DFT results

orthorhombic Fe4CaLiP4 (Cmmm)
functional: DFT (r2SCAN)
volume: 13.8 Å³ per atom

tetragonal Bi2YO4Cl(001) surface (P4/mmm)
functional: r²SCAN+D4
surface energy: 0.50 J/m²

tetragonal UThTe2 (P4/mmm)
functional: DFT (r2SCAN)
magnetic moment: 0.00 μB per atom

monoclinic Pd6B (P2/c)
functional: DFT (r2SCAN)
formation energy: -0.17 eV per atom

GaAs doped to 10^15.8 cm⁻³ with beryllium and grown at 875 °C with the anion chemical potential a fraction 0.5 of the way from the anion-poor to the anion-rich limit
functional: VASP (PBEsol)
log10 of the holes per cm³: 16.47
log10 of the compensating charge per cm³: 13.56
supersaturation: -1.70 eV

tetragonal BeCu2Te2 (P-4m2)
functional: DFT (r2SCAN)
magnetic moment: 0.00 μB per atom

orthorhombic GaRhZr (Pnma)
functional: DFT (PBEsol)
volume: 16.6 Å³ per atom

La3Ni2B2N3 (I4/mmm)
functional: DFT (r2SCAN)
density: 7.06 g/cm³
energy above competing phases: 14 meV/atom
cohesive energy: 5.93 eV/atom
states at Fermi level: 0.35 per eV per atom
experiment: density = 6.942 g/cm³ (tetragonal, calculated from X-ray cell)